DFT results

Within r2SCAN, O_i at the Σ3 (111)[1-10] STGB in CsCl-type RhAl (A = 0.61 nm² per solute) (remark: not checked against measurements) is found to have an interstitial segregation energy from bulk RhAl at the lowest-energy segregation site (negative if exothermic) of -1.14 eV.